Computed values

crystal	space group	method	result
Pb2Pt3Se2	Cmcm, #63	r²SCAN	average imaginary part of the interband relative permittivity (800–2500 nm) 22
NpO8PoV2	Cm, #8	r²SCAN+U	mean Bader basin volume V_Bader of Np 17.3 Å^3; mean Bader basin volume V_Bader of V 8.4 Å^3; mean Bader basin volume V_Bader of Po 15.4 Å^3; mean Bader basin volume V_Bader of O 15.3 Å^3
Cs2CuNbS4	Fddd, #70	r²SCAN+rVV10	mean Bader basin volume V_Bader of Cs 38.1 Å^3; mean Bader basin volume V_Bader of Cu 13.8 Å^3; mean Bader basin volume V_Bader of Nb 14.1 Å^3; mean Bader basin volume V_Bader of S 33.6 Å^3
Hf2MgMo	P4/mmm, #123	r²SCAN	V/N 20.2 Å³/atom
BeBr8Fe2	P1, #1	r²SCAN+U+rVV10	hull distance 60 meV atom⁻¹; density ρ 3.85 g/cm³
ScSnY	P4/nmm, #129	r²SCAN	compression modulus 68 GPa
Pd2ZnIn	P4/mmm	r²SCAN	ε_1 at 633 nm -4.9; dielectric loss factor ε″ at 633 nm wavelength 6.1
Mg3CrRh4	P4/mmm	r²SCAN	logarithmic derivative of the magnetic moment with respect to volume 0.85; bulk modulus (K) 140 GPa
GdH6Ir	R-3m, #166	r²SCAN shifted to the HSE06 gap	refractive index n (λ → ∞) 2.52; high-frequency relative permittivity 6.35; 589 nm refractive index 2.65; double refraction at long wavelengths 0.054; Δn at 589 nm 0.066; Abbe number (ν_d) 16
Ba2Ge3MgPt4	P-4m2, #115	r²SCAN	ρ × λ (worst axis) 22.4 ×10⁻¹⁶ Ω m²
AgBa4Ga	P4/mmm, #123	r²SCAN+rVV10	Fermi-level DOS projected onto Ba 5d orbitals (per eV per Ba atom) 0.68; Fermi-level DOS projected onto Ag 4d orbitals (per eV per Ag atom) 0.029; Fermi-level DOS projected onto Ga 4s orbitals (per eV per Ga atom) 0.051; Fermi-level DOS projected onto Ga 4p orbitals (per eV per Ga atom) 0.72
Rh5Sc4Y	P4/mmm, #123	r²SCAN	shear modulus of elasticity 53.9 GPa; E-modulus 144 GPa; lateral contraction ratio ν 0.33; density ρ 7.56 g/cm³; bulk modulus (K) 143 GPa; A^U 0.06
Cu15Al4Si	P4/mmm	r²SCAN	density of states at the Fermi level 0.26 per eV per atom
Mn3Ni7Ge2	I4/mmm	r²SCAN	local magnetic moment on Ge -0.04 μ_B
N2Ti3Zn	P63/mmc, #194	r²SCAN	mean Bader charge on zinc atoms -0.95 e; mean Bader charge on titanium atoms 1.56 e; mean Bader charge on nitrogen atoms -1.87 e
KGdHgS3	Cmcm	r²SCAN+rVV10	hull distance 58 meV atom⁻¹; atomization energy per atom 3.99 eV/atom; density ρ 5.30 g/cm³; formation enthalpy with spin-orbit coupling -1.472 eV/atom
Zn3Fe2Al4O12	C2/m	r²SCAN+U	C46 -26.5 GPa
AgBa3O9Ta2	C2/m, #12	r²SCAN shifted to the HSE06 gap	refractive index n (λ → ∞) 2.24; high-frequency relative permittivity 5.01; 589 nm refractive index 2.92; double refraction at long wavelengths 0.180; Δn at 589 nm 0.485; lowest photon energy with direct absorption coefficient α_dir ≥ 1 μm⁻¹ 2.03 eV
NaMgAs	P4/nmm	r²SCAN	C11 84.4 GPa; C12 5.0 GPa; C13 20.4 GPa; C33 69.0 GPa; C44 16.9 GPa; C66 21.6 GPa
Ca2Rh2Sb	C2/c, #15	r²SCAN	number of electrons in occupied 4d states per Rh atom 8.7; mean energy of the filled rhodium 4d states measured from the Fermi level -2.04 eV; number of electrons in occupied 5s states per Sb atom 1.7; mean energy of the filled antimony 5s states measured from the Fermi level -10.07 eV; number of electrons in occupied 5p states per Sb atom 3.8; mean energy of the filled antimony 5p states measured from the Fermi level -3.69 eV
SrPb2NpO8	Cmmm	r²SCAN shifted to the HSE06 gap	refractive index n (λ → ∞) 2.18; high-frequency relative permittivity 4.77; 589 nm refractive index 2.30; double refraction at long wavelengths 0.177; Δn at 589 nm 0.196; lowest photon energy with direct absorption coefficient α_dir ≥ 1 μm⁻¹ 2.57 eV
Ga2Sc3Y	Pmc21, #26	r²SCAN	Fermi-level DOS projected onto Y 4d orbitals (per eV per Y atom) 0.63; Fermi-level DOS projected onto Sc 3d orbitals (per eV per Sc atom) 0.72; Fermi-level DOS projected onto Ga 4s orbitals (per eV per Ga atom) 0.008; Fermi-level DOS projected onto Ga 4p orbitals (per eV per Ga atom) 0.31
CrRuV	Amm2, #38	r²SCAN	shear modulus of elasticity 111 GPa; E-modulus 279 GPa; lateral contraction ratio ν 0.25; density ρ 8.56 g/cm³; bulk modulus (K) 188 GPa; A^U 0.04
AsCu2Se3	Fdd2, #43	HSE	calculated E_gap 0.00 eV